Simulation summary

At the r2SCAN+rVV10 level, Ca$_{3}$As$_{4}$ (No. 43) (at 300 kelvin) shows a frequency ω at which the normalized cumulative κ$_{L}$ of 100 nm grains reaches 50% of 47 cm-1 and a frequency ω at which the normalized cumulative κ$_{L}$ of 100 nm grains reaches 90% of 109 cm-1.
At the r2SCAN + spin-orbit coupling level, positive charge carriers (holes) in CuAu-type InGaP$_{2}$ shows a thermoelectric power at 600 K and a carrier density of 1e+18 cm⁻³ of 592 uV/K, a thermoelectric power at 600 K and a carrier density of 1e+19 cm⁻³ of 396 uV/K, a thermoelectric power at 600 K and a carrier density of 1e+20 cm⁻³ of 216 uV/K and a thermoelectric power at 600 K and a carrier density of 1e+21 cm⁻³ of 88 uV/K.